DFT results

[DD-RSH-CAM] rutile tin dioxide (P42/mnm), Rh atom occupying a Sn lattice site (remark: the carriers may be the host's own; a charge may not be stable; a further charge may be stable): maximum stable charge state, q_max = 2 e
[HSE] hafnium oxide (HfO2) (Pca21), Si interstitial (remark: a lower state may be missing; this method missed its lab check): maximum stable charge state, q_max = 4 e
[r²SCAN with HSE06 band edges] macedonite (lead titanate), S atom occupying an O lattice site, on the 1b site with 1 Ti neighbours at a mean 1.76 Å (remark: a further charge may be stable): maximum stable charge state, q_max = 6 e, minimum stable charge state = 0.00 e
[r²SCAN+rVV10 with HSE06 band edges] 2H-tungsten diselenide, Rh atom occupying a W lattice site: maximum stable charge state, q_max = 1 e
[HSE] zinc-blende BP (F-43m), interstitial Ru (remark: a lower state may be missing; this method missed its lab check): maximum stable charge state, q_max = 1 e, minimum stable charge state = -1 e
[r²SCAN with HSE06 band edges] Al7BN8 (Cm), Ta atom occupying an Al lattice site, an ordered alloy, on the 4b site with 4 N neighbours at a mean 1.90 Å (remark: a further charge may be stable): maximum stable charge state, q_max = 2 e
[r²SCAN with HSE06 band edges] Cu2O (Pn-3m), interstitial Na (remark: a lower state may be missing): maximum stable charge state, q_max = 1 e, minimum stable charge state = 0.00 e
[r²SCAN with HSE06 band edges] ferroelectric orthorhombic zirconia, Si atom occupying an O lattice site, on the 4a site with 3 Zr + 1 O neighbours at a mean 2.23 Å (remark: a further charge may be stable): maximum stable charge state, q_max = 4 e, minimum stable charge state = -2 e
[DD-RSH-CAM] aluminum nitride (AlN), Co interstitial (remark: a lower state may be missing; a further charge may be stable; this method missed its lab check): maximum stable charge state, q_max = 2 e
[HSE] gallium phosphide (GaP), Ti atom occupying a Ga lattice site (remark: this method missed its lab check): maximum stable charge state, q_max = 1 e, minimum stable charge state = -1 e
[HSE] α-silicon nitride (P31c), Al atom occupying a Si lattice site, on the 6c site with 4 N neighbours at a mean 1.73 Å (remark: a further charge may be stable; not checked against measurements): maximum stable charge state, q_max = 0.00 e, minimum stable charge state = -1 e
[DD-RSH-CAM] α-germanium telluride (R3m), Ni interstitial (remark: a lower state may be missing; a charge may not be stable; a further charge may be stable; this method missed its lab check): maximum stable charge state, q_max = 2 e